Hf2N in P42/mnm
functional: r2SCAN meta-GGA
energy of formation: -1.35 eV per atom

V<sub>3</sub>GeC in Cmcm
functional: DFT (PBEsol)
energy of formation: -0.55 eV per atom

Ag<sub>2</sub>MgO<sub>4</sub> in I4<sub>1</sub>/a
functional: r2SCAN meta-GGA
energy of formation: -0.86 eV per atom

YGaTeO<sub>6</sub> in P-31c
functional: r2SCAN meta-GGA
energy of formation: -2.25 eV per atom

Ag3SbO4 in P4122
functional: r2SCAN meta-GGA
energy of formation: -0.77 eV per atom

Ti<sub>4</sub>VSn<sub>2</sub>Si in I4/mcm
functional: r²SCAN+rVV10
energy of formation: -0.54 eV per atom

CoIr<sub>4</sub> in R-3m
functional: r2SCAN meta-GGA
energy of formation: 0.03 eV per atom

Cs<sub>2</sub>Mg<sub>2</sub>Te<sub>3</sub> in C2/m
functional: r²SCAN+rVV10
energy of formation: -1.21 eV per atom

Sr<sub>2</sub>Pd<sub>3</sub>Sb<sub>3</sub> in Immm
functional: r²SCAN+rVV10
energy of formation: -0.89 eV per atom

Cu<sub>2</sub>CdSiSe<sub>3</sub>S in Pmn2<sub>1</sub>
functional: r2SCAN meta-GGA
energy of formation: -0.52 eV per atom

CsBF<sub>4</sub> in Pnma
functional: r2SCAN meta-GGA
energy of formation: -3.26 eV per atom
experimental value: formation enthalpy -1887.8 kJ/mol, or -3.261 eV/atom (298 K)

BiScTe<sub>3</sub> in Pnma
functional: r²SCAN+rVV10
energy of formation: -0.82 eV per atom

CaPb<sub>2</sub>Br<sub>6</sub> in R-3m
functional: r²SCAN+rVV10
energy of formation: -1.44 eV per atom

SmCoGa<sub>4</sub> in Cmcm
functional: r²SCAN+rVV10
energy of formation: -0.51 eV per atom

MnP-type PdSi in Pnma
functional: DFT (PBEsol)
energy of formation: -0.63 eV per atom
experimental value: formation enthalpy -57.7 kJ/mol (298 K)

HgBeS<sub>2</sub> in I-42d
functional: r²SCAN+rVV10
energy of formation: -0.70 eV per atom